DFT results

1. Nb7MoC4 (No. 156): r2SCAN+D3(BJ)-ATM energy of formation -0.56 eV per atom
2. Zr4SnC2As (P-6m2): DFT (r2SCAN) energy of formation -1.05 eV per atom
3. HfTi2SiC4 (No. 156): DFT (r2SCAN) energy of formation -0.34 eV per atom
4. CaPd2As4 (No. 139): PET-MAD-S 1.6 (machine-learned potential) energy of formation -0.39 eV per atom